[RPBE] TiMoN2 (titanium molybdenum nitride) (space group P-6, no. 174) (remark: doubtful): density of states within about 0.4 eV of the Fermi level = 0.227 states/eV per atom
[PBE+D3(BJ)] Hf3Se5Te (space group P3m1): density of states within about 0.4 eV of the Fermi level = 0.146 states/eV per atom